RPBE//r²SCAN+rVV10 gives the reaction O-AlMeCl* + N2H4 → O-AlCl(NHNH2)* + CH4 (co-reactant's ligand exchange; following O-H* + AlMe2Cl → O-AlMeCl* + CH4; the grafted Al is bonded to one O and one OH of the surface) on OH-terminated α-cristobalite SiO<sub>2</sub>(101) with 4.9 OH nm⁻² as single silanols (1.63 nm² cell) (remark: r2SCAN+rVV10 missed its lab check on barriers; a lower path may exist) a transition-state energy above the adsorbed reactants of 1.31 eV, a ΔE<sub>TS</sub> (vs. separated reactants) of 0.44 eV and an E(TS) − E(adsorbed products) of 1.01 eV.